DFT results

SiCl$_{3}$OC(CH$_{3}$)(CHC(CH$_{3}$)(O)) on a PtSi(011) surface with an outermost Si layer (Miller indices for b < a < c); optB88-vdW//rev-vdW-DF2 (remark: the same calculation in rev-vdW-DF2 missed its lab check; a lower, chelated state may have been missed); adsorption energy (negative if bound) -2.70 eV; formation energy (against CH4(g), H2O(g), SiH4(g), HCl(g) and H2(g)) -0.42 eV
atomic Br adsorbed on bare cubic TaN(100), distorted, at an adsorbate coverage of 0.65 per square nanometre; vdW-DF2 (remark: the same calculation in r2SCAN+rVV10 missed its lab check; the thin slab distorts; the surface is metastable, as it has a lower form); adsorption energy (negative if bound) -3.55 eV; adsorption energy (against half a free Br2 molecule) -2.50 eV
Mo(CO)6 adsorbed on fluorinated monoclinic HfO2(-111), with 18.3 F per nm², coverage 0.76 per nm², intact; RPA@PBEsol//r2SCAN+rVV10 (remark: not checked against measurements; the surface is metastable, as it has a lower form; a bond of the surface opens); adsorption energy (negative if bound) -0.63 eV
N(CH$_{3}$)$_{3}$ adsorbed on the Co(0001) surface; rev-vdW-DF2 (remark: this method missed its lab check); adsorption energy (negative if bound) -1.01 eV; formation energy (against CH4(g), NH3(g) and H2(g)) 1.61 eV
SiH$_{3}$(NiPr$_{2}$)/β-Si$_{3}$N$_{4}$(0001) adsorption system with site densities of 6.0 per nm² for OH and 6.0 per nm² for NH, molecular adsorbate, areal density 0.67 nm⁻²; HSE06-D3//r2SCAN+rVV10 (remark: not checked against measurements; the surface is metastable, as it has a lower form); adsorption energy (negative if bound) -0.81 eV
H$_{2}$O on hydroxyl-covered α-Al$_{2}$O$_{3}$ (0001) with μ1-OH and bridging OH densities of 5.1 and 5.1 nm⁻², respectively, molecular adsorbate, areal density 0.73 nm⁻²; RPBE-D3//r2SCAN+rVV10 (remark: not checked against measurements); adsorption energy (negative if bound) -0.85 eV
SiH$_{4}$ on the bare InAs(110) surface, molecular adsorbate, areal density 0.64 nm⁻²; ωB97M-V//r2SCAN+rVV10 (remark: the same calculation in r2SCAN+rVV10 missed its lab check); adsorption energy (negative if bound) -0.37 eV
SiMe4 adsorbed on Ru(0001), with a full layer of H in fcc hollows, molecular adsorbate, areal density 0.99 nm⁻²; r2SCAN+rVV10 (remark: not checked against measurements); adsorption energy (negative if bound) -0.40 eV
EtOH adsorbed on hydroxylated rutile SnO2(110), with 4.7 terminal OH and 4.7 bridging OH per nm², molecular adsorbate, areal density 0.78 nm⁻²; RPBE-D3//r2SCAN+rVV10 (remark: not checked against measurements; depends on the slab's thickness); adsorption energy (negative if bound) -0.63 eV
NH$_{2}$ adsorbed on Cl-terminated Ge(100)-(2×1) with one Cl per dimer atom, molecular adsorbate, areal density 0.78 nm⁻²; r2SCAN+rVV10 (remark: not checked against measurements; at best metastable, as a reacted form is lower in r2SCAN+rVV10; a bond of the surface opens); adsorption energy (negative if bound) -1.62 eV
adsorbed HfCl$_{4}$ on amorphous SiO$_{2}$ at an OH coverage of 4.1 groups per nm², molecular adsorbate, areal density 0.69 nm⁻²; ωB97M-V//r2SCAN+rVV10 (remark: the same calculation in r2SCAN+rVV10 missed its lab check; distant slab atoms move, so it may depend on the cell's size; one small patch, and a learned potential made the glass; the surface is metastable, as it has a lower form); adsorption energy (negative if bound) -1.44 eV
phenol adsorbed on hydroxylated anatase TiO2(001), with 4.7 terminal OH per nm², molecular adsorbate, areal density 0.78 nm⁻²; ωB97M-V//r2SCAN+rVV10 (remark: not checked against measurements; the real surface's reconstruction is left out); adsorption energy (negative if bound) -0.96 eV
F* on Mo(321) with 16.2 pre-adsorbed Si* per nm², in-plane cell area 1.11 nm²; rev-vdW-DF2 (remark: this method missed its lab check on clean surfaces; the surface itself rearranges); adsorption energy (negative if bound) -5.34 eV; change in adsorption energy from the clean surface (positive if weaker) 0.47 eV
NO adsorbed on the Si-terminated (112) surface of tetragonal WSi$_{2}$; RPBE//rev-vdW-DF2 (remark: the same calculation in rev-vdW-DF2 missed its lab check; the surface itself rearranges); adsorption energy (negative if bound) -1.87 eV; formation energy (against NH3(g), H2O(g) and H2(g)) 2.23 eV
Al(CH3CH(CH2)CH3)3 adsorbed on Al-terminated θ-CuAl2(001) precovered with 1.6 acac per nm², 1.83 nm² cell, acac: acetylacetonate; optB88-vdW//rev-vdW-DF2 (remark: the same calculation in rev-vdW-DF2 missed its lab check on clean surfaces); adsorption energy (negative if bound) -1.20 eV
SiHBr$_{3}$(ads) on Si-terminated TiSi$_{2}$(111), C54 phase; rev-vdW-DF2 (remark: this method missed its lab check; some starts fell apart, so it may be short-lived); adsorption energy (negative if bound) -0.46 eV; formation energy (against HBr(g), SiH4(g) and H2(g)) -2.75 eV